At the RPBE//rev-vdW-DF2 level, splitting of chemisorbed CH3CH2CH2 into adsorbed CH3CH2CH and a hydrogen adatom on Al-terminated RuAl(100) shows a barrier height from the adsorbed reactant to the transition state of 2.02 eV.

According to optB88-vdW//rev-vdW-DF2, the reaction BH2Cl* → BH2* + Cl* on Rh(111) (remark: the same calculation in rev-vdW-DF2 missed its lab check) has a barrier height from the adsorbed reactant to the transition state of 0.40 eV and an apparent activation barrier, referenced to the gas-phase reactant of -1.68 eV.

At the rev-vdW-DF2 level, the reaction SiClCH2CHCH2* → SiCH2CHCH2* + Cl* on Si-terminated CoSi2(111) (remark: this method missed its lab check; the saddle has no imaginary mode on a rigid slab) shows a barrier height from the adsorbed reactant to the transition state of 0.91 eV.

According to rev-vdW-DF2, splitting of CCHCHCCCO* into co-products CCHCHCC* and CO* on the (111) face of molybdenum (remark: this method missed its lab check; the barrier may be too low, as DFT didn't follow the whole path) has a barrier height from the adsorbed reactant to the transition state of 0.67 eV.